At the HSEsol level, PrCoGe3 (space group I4mm) shows a total magnetic moment per atom of 0.41 Bohr magnetons per atom.

According to HSE06, a (001) thin film of Ni₂PtF₈ (ca. 8 Å thick, in the ordered crystal's own setting, outermost F sites occupied by H) has a total magnetic moment per atom of 0.36 Bohr magnetons per atom.

According to r2SCAN, a (010) thin film of CrPt₅ (approx. thickness 12 Å, Au instead of the outermost Pt) has a total magnetic moment per atom of 0.57 Bohr magnetons per atom.

At the r2SCAN level, the (112̄0) facet of MnFePdNi (space group P3m1, trigonal) (thickness t = 7.7 Å) shows a total magnetic moment per atom of 1.97 Bohr magnetons per atom.

According to r2SCAN, the (110) facet of MnPd₃Ga₂ (space group P4/mmm, tetragonal) (thickness t = 6.6 Å) has a total magnetic moment per atom of 0.78 Bohr magnetons per atom.

According to PBEsol, TiCrAl₆ (space group P4/mmm, tetragonal) has a total magnetic moment per atom of 0.21 Bohr magnetons per atom.

According to PBEsol, the (101̄0) facet of FePt₂ (space group P6̄2m, hexagonal) (thickness t = 12.7 Å) has a total magnetic moment per atom of 1.30 Bohr magnetons per atom.

According to rMS-RPBEl, YbFe₄Ge₂ (space group P4₂/mnm, tetragonal) (remark: 4f moments left out) has a total magnetic moment per atom of 1.00 Bohr magnetons per atom.

At the HSE06 level, GdS₂ (space group P2₁/c, monoclinic) shows a total magnetic moment per atom of 2.33 Bohr magnetons per atom.

According to PBEsol, the (101̄0) facet of CoPt₂Ni (space group R3̄m, rhombohedral) (thickness t = 7.7 Å) has a total magnetic moment per atom of 0.83 Bohr magnetons per atom.

At the HSE06 level, the (110) facet of GdAu₂In (space group Fm3̄m, cubic) (thickness t = 9.8 Å) shows a total magnetic moment per atom of 1.83 Bohr magnetons per atom.

According to LDA, Mn₂GeSe₄ (space group I4̄2m, tetragonal) (remark: not the ground state) has a total magnetic moment per atom of 1.41 Bohr magnetons per atom.